LAK on r²SCAN geometries run on amorphous InGaZnO4 (a-InGaZnO4), In atom (bonded to 6 O; 3.64 Å from the defect) at interstitial H (charge -1; as H on metal; nearest metals Zn at 1.6 Å, Zn at 1.8 Å, In at 2.7 Å, In at 2.7 Å and Zn at 3.2 Å) (remark: such values missed their lab check, which had only other elements; a learned potential made the glass; usually not the lowest form at this charge; includes a lasting rearrangement of the glass; the sign means little, as η is near 1) finished: QCC C_Q for In-115 = 267 MHz
r²SCAN+rVV10 run on one Ca atom on free-standing pristine monolayer 1H-WS2, where it lands finished: Bader effective charge of Ca, positive for electron loss = 1.07 e, closest Ca–S distance = 2.78 angstrom, closest Ca–W distance = 3.60 angstrom
r²SCAN+rVV10//rev-vdW-DF2 run on reaction HI* + O* → OH* + I* on Ni/Si-terminated NiSi(010) (axes b < a < c) (remark: the same calculation in rev-vdW-DF2 missed its lab check; a lower minimum lies just before the saddle) finished: energy barrier measured from the isolated adsorbed reactants = 0.12 eV
ωB97X-D3(BJ) run on transition state for the gas-phase reaction of MoCl5 with SiF(OH)(OSiH3)2 to give Mo(OSiF(OSiH3)2)Cl4 and HCl, doublet path; second reactant: a molecular model of a silanol beside a fluoride; surface modeled: silica finished: distance between the H and Cl atoms of the bond being made = 1.48 angstrom, MBO of the forming H–Cl bond = 0.60
DLPNO-CCSD(T)/CBS//B3LYP-D4 plus ωB97M-V/SMD solvation run on Si–O bond cleavage in Si(NH2)2(OH)-OSiH3 (silicon oxynitride cluster model) via acid hydrolysis with H3O⁺ in water, 3 further explicit waters, etchant at 1 mol/L, associative path (remark: this method missed its lab check) finished: free energy of the pre-reaction complex with respect to the isolated reactants at 25 °C = -14.0 kJ mol⁻¹, G(TS1) − G(separated reactants) for Si–O formation at 25 °C = 6.7 kJ mol⁻¹, Gibbs free energy of the first intermediate (adduct) relative to the separated reactants at 25 °C = -11.6 kJ mol⁻¹, ΔG(separated reactants → adduct Int2) at 25 °C = 5.1 kJ mol⁻¹, Gibbs free energy change at 25 °C from the separated reactants to the third transition state (2 H transfers) = 8.2 kJ mol⁻¹, ΔG(separated reactants → adduct IM3) at 25 °C = -72.2 kJ mol⁻¹
scalar-relativistic CCSD(T) run on neutral Cs atom interacting with a neutral Re atom in vacuum, lowest electronic state found, head-on collision, by centre-of-mass energy (remark: not checked against measurements; lacks spin-orbit coupling, which matters here) finished: distance of closest approach at 1 eV = 2.520 angstrom, distance of closest approach at 30 eV = 1.585 angstrom, distance of closest approach at 100 eV = 1.287 angstrom
B2GP-PLYP-D3(BJ)//ωB97X-D3(BJ) run on gas-phase negative ion formation via e⁻ + OsO2 → OsO + O⁻ (remark: not checked against measurements; a ground state's spin is unsure; lacks the spin-orbit correction) finished: thermochemical reaction threshold ΔE(0 K) = 5.32 eV
CCSD(T) with measured sublimation enthalpies run on reaction Ir(CH2CHCH2)(CO)3(g) → Ir(s) + 1/2 CH3CHCH2(g) + 1/2 CH2CCH2(g) + 3 CO(g) finished: ΔH_rxn(298 K) = 1.65 eV
TASK on r²SCAN geometries run on 3C-SiC (F-43m) with Te on 1.56% of the C sites (7.6×10²⁰ cm⁻³), periodic array of neutral dopants, at the undoped r2SCAN lattice, no spin-orbit coupling (remark: not checked against measurements) finished: free electrons per dopant = 2
r²SCAN on HSE06 geometries run on monoclinic HfO2 (No. 14), vacancy–titanium complex (V_O–Ti_Hf), charge 0, spin 1, on the O site with 3 Hf at a mean 2.08 Å, about C1 symmetry, nucleus: O with 4 Hf at 2.10 to 2.30 Å, 6.01 Å from the atom with the most spin finished: ¹⁷O quadrupole coupling constant = -1.02 MHz, site spin magnetisation (Voronoi-cell integration) = 0.009 electrons
RPBE ΔSCF on r²SCAN+rVV10 geometries run on bare (001) surface of C54-TiSi2, O atom (in CO; bonded to C) of reacted CoCp(CO)2 (split into C5H5Co (on Si and Ti), CO (on Ti) and CO (on Si and Ti)), coverage 0.64 per nm² (remark: not checked against measurements; the thin slab distorts; the surface is metastable, as it has a lower form; other products may be lower) finished: core-level O 1s binding-energy shift (relative to O bonded to C in gaseous CoCp(CO)2, after adding the adsorbate-free surface's work function) = -3.08 eV
r²SCAN + Landauer transport run on Mn at a (10-12)[1-210] STGB in hcp Ru, substituting for Ru, 2.92 solute atoms per nm² (remark: this method missed its lab check on pure metals' clean boundaries; what a magnetic solute adds depends strongly on the functional; the functionals differ on the solute's moment; may not be converged) finished: increase in resistance-area product over the clean boundary = -0.002 fΩ m², area-specific resistance = 0.542 fΩ m², average probability of electron reflection = 48.5 %, Landauer conductance per unit area = 0.8950 ×10¹⁵ S/m²
LAK on r²SCAN geometries run on a-InGaZnO (In:Ga:Zn = 3:1:2), In atom (bonded to 5 O and 1 H; to 6 O without the defect; 2.31 Å from the defect) at an O vacancy holding one H (charge +1; as H on metal; the missing O was bonded to 4 In; nearest metals In at 2.1 Å, In at 2.3 Å, In at 2.3 Å, In at 2.5 Å and Ga at 3.5 Å) (remark: such values missed their lab check, which had only other elements; a learned potential made the glass) finished: QCC C_Q for In-115 = -168 MHz
DD-PBE0 on HSE06 geometries run on beta-Si3N4, carbon-for-silicon substitution (C_Si), charge -3, spin 1/2, about C1 symmetry, nucleus: Si with 4 N at 1.72 to 1.74 Å, 2.51 Å from the atom with the most spin (remark: this charge is never the stable one) finished: site spin magnetisation (Voronoi-cell integration) = 0.007 electrons
r²SCAN ΔSCF on r²SCAN+rVV10 geometries run on SiO2 (amorphous, 4.1 surface OH per nm²), C atom (in C11H24N3Zr; bonded to 3 H and N; C-N 1.47 Å; one of 4 alike) of reacted ZrCp(NMe2)3 (turned into C11H24N3Zr (with H from the slab, on O)), coverage 0.69 per nm² (remark: not checked against measurements; one small patch, and a learned potential made the glass; the surface is metastable, as it has a lower form; other products may be lower) finished: XPS chemical shift of C 1s relative to carbon bonded to 3 H and N in gaseous cyclopentadienyl tris(dimethylamino)zirconium = -0.11 eV, initial-state part of the C 1s shift (relative to C bonded to 3 H and N in gaseous ZrCp(NMe2)3) = 0.55 eV, final-state (screening) part of the C 1s shift (relative to C bonded to 3 H and N in gaseous ZrCp(NMe2)3) = -0.66 eV
HSE06 run on N occupying the oxygen site in amorphous 5:1:6 In-Ga-Zn oxide, at an O site originally bonded to Ga at 1.82 Å, Zn at 1.85 Å, In at 2.06 Å (remark: a learned potential made the glass; not checked against measurements, and a related check on crystals missed; the RPA puts such levels lower in energy; one site in one model) finished: (-/+) CTL below the CBM = 0.45 eV